DFT results

Q: What does DD-r²SCAN give for substitutional carbon neighboring a hydrogen interstitial defect in c-elemental silicon (total magnetization (μB): 1 for q = 0, 0 for q = -1) (remark: such values missed their lab check)?
A: The vertical optical transition energy for electron ionization at q = -1 is 0.16 eV and the vertical transition energy for radiative hole capture, initial charge state -1 is 0.99 eV.

Task: estimate the r²SCAN+rVV10 result for an O atom (in a molecule with no bond to the surface; bonded to C; one of 2 alike) of intact adsorbed CoCp(CO)2 on α-cristobalite SiO2(101) surface with 4.9 single silanol groups per nm² (areal coverage of 0.61 per square nanometer).
Answer: d(O–C) 1.15 Å and height h above the top non-H atom of the adsorbate-free slab 2.9 Å

Task: estimate the DD-RSH-CAM result for a tungsten interstitial defect in CuAu-I Ga0.5Al0.5As (chemically ordered alloy) (remark: a lower state may be missing; this method missed its lab check).
Answer: lowest stable defect charge state 0.00 e

Q: What does PBEsol on r²SCAN+rVV10 geometries give for a freestanding (-101)-oriented monoclinic Hf0.5Zr0.5O2 (P21/c) thin film with a thickness of 10 cation layers (bare, with alternating planes of hafnium and zirconium) (remark: not checked against measurements)?
A: The surface energy (mean of both faces) is 1.42 J/m2, the energy with respect to the bulk monoclinic (P21/c) phase is 309.8 meV per cation and the abs. face-to-face vacuum-level offset is 0.01 eV.

Task: estimate the r²SCAN+rVV10 result for polar o-Hf0.5Zr0.5O2 with 12.5% of the cations replaced by C (no applied stress, one SQS realization with cell contents Hf14Zr14C4O64) (remark: not checked against measurements; uncertain, as one strain is very soft).
Answer: Hill average of the bulk modulus, KH 173 GPa and Hill-averaged shear modulus 77 GPa

Q: What does RPBE//r²SCAN+rVV10 give for the reaction 1/2 F2(g) → F(surface) on F adsorbed on clean Mo(100), coverage 15.2 nm⁻² (simulation cell with a 0.79 nm² cross-section parallel to the surface) (remark: r2SCAN+rVV10 missed its lab check; r2SCAN+rVV10's magnetism here may be an artefact)?
A: The coverage-averaged reaction energy, 0 → this coverage is -3.55 eV and the mean energy change of the reaction on going from 10.1 nm⁻² to this coverage is -2.75 eV.

Q: What does HSE06 (partly with r²SCAN force constants) + T-matrix and Boltzmann transport give for platinum at the gallium position in β-gallia [C2/m, #12] (q = +1 defects on Ga(oct) sites at 1E20/cm³, excl. free-carrier scattering, directional avg.) (remark: the same calculation in r2SCAN missed its lab check on dopants that give free carriers; the defect's scattering is probably a little low)?
A: The phonon thermal conductivity kph at 300 K for a Casimir length of 20 nm is 5.29 W/m·K, the phonon thermal conductivity kph at 300 K for a Casimir length of 100 nm is 8.28 W/m·K and the phonon thermal conductivity kph at 300 K for a Casimir length of 1000 nm is 12.2 W/m·K.

Task: estimate the ωB97M-V//ωB97X-D3(BJ) result for the electron-induced heterolytic cleavage SiBr2I2 → SiBrI2⁺ + Br⁻ in the gas phase (remark: not checked against measurements).
Answer: thermodynamic threshold (T = 0 K) 7.70 eV

Task: estimate the transition-state theory on optB88-vdW//r²SCAN+rVV10 result for RuO4 adsorbed on a full inhibitor layer of ethanethiol (bound by EtSH → C2H5S* + ½ H2; 5.0 per nm²) on clean TiN (100) facet (cell footprint 1.78 nm²) (remark: not checked against measurements; the adsorbed precursor is ionized, so this holds only at about one per cell; with estimated vibrations).
Answer: Arrhenius E_des for intact molecular desorption at 250 °C 0.62 eV, log10[k_des,mol (s⁻¹)] at 150 °C 8.0, log10[k_des,mol (s⁻¹)] at 250 °C 9.4 and log10[k_des,mol (s⁻¹)] at 350 °C 10.4

Task: estimate the LC-ωPBE-D3(BJ)/SMD//B3LYP-D4 result for the Si(NH2)2F-NHSiH3 + H3O⁺ acid hydrolysis reaction in water (Si–N cleavage, silicon nitride cluster model) (associative attack at 1 molar etchant, with 6 more water molecules included explicitly) (remark: this method missed its lab check; in ωB97M-V/SMD it lies below a neighboring minimum, so is no barrier from that side).
Answer: free energy at 25 °C of the second activated complex (2 hydrogen transfers) relative to the sum of the individual reactant free energies -20.2 kJ mol⁻¹ and Gibbs energy change from the isolated reactants to the fifth transition state (H transfer) at 25 °C -58.9 kJ mol⁻¹

Q: What does PBEsol on r²SCAN geometries give for substitutional Cu on the Ru site at the maximum of the generalized stacking fault energy (GSFE) curve for 1/3[-12-10] slip on the (10-10) plane in hexagonal ruthenium metal (Ru) [P63/mmc, #194] (remark: not checked against measurements; the reference site may not be converged)?
A: The E_seg at the site nearest the fault plane, negative for binding is -0.258 eV and the segregation energy at the lowest-energy site near the fault (negative = bound) is -0.386 eV.

Q: What does r²SCAN+rVV10 give for GaN(0001), with OH on three in four of the top Ga atoms and H2O on the rest, after adsorbing 1.9 HF per nm² (1.05 nm² cell) (remark: the polar slab has an unscreened field; the starting surface has a lower form)?
A: The broken backbonds per supercell is 0.0.

Task: estimate the DFT (PBEsol) result for the band of the Si-H stretch of SiH bonded to two Ge and Si (one mode per cell) at the reacting site after the step GeH4(g) → GeH3* + H* (at the two atoms of one dimer (bare Si and bare Si)) on clean Si0.25Ge0.75(001)-2×1 (cell covering 2.5 square nanometres) (remark: the product may have lower forms).
Answer: harmonic normal-mode frequency 2083 1/cm

Q: What does HSE06 on r²SCAN+rVV10 geometries give for Ti-doped t-Hf0.5Zr0.5O2 (P42/nmc, 9.38% Ti on cation sites) (no applied stress, one SQS realization with cell contents Zr15Hf14Ti3O64) (remark: the same calculation in r2SCAN+rVV10 missed its lab check)?
A: The energy difference from the polar Pca2_1 phase, E − E(Pca2_1) is 22.9 meV per formula unit.

Task: estimate the DFT-LDA result for wurtzite AlN with Sr on 25% of the cation sites and Ti on 25% of the cation sites (stress-free, one quasi-random Al24Sr12Ti12N48 cell, single domain) (remark: the same calculation in r2SCAN+rVV10 missed its lab check).
Answer: d33 17.2 pm/V, d31 -5.7 pm/V, d15 -4.7 pm/V and thin-film piezoelectric coefficient d33,f along c, substrate-clamped 10.87 pm/V

Q: What does RPBE give for silver at the copper position in theta-copper dialuminide [I4/mcm, #140] (remark: not checked against measurements)?
A: The relaxation volume is 9.3 Å³, the dE_f/dε for biaxial strain in the (001) plane, tension positive is -56 meV/% and the strain derivative of the defect formation energy under uniaxial tension along [100] is -18 meV/%.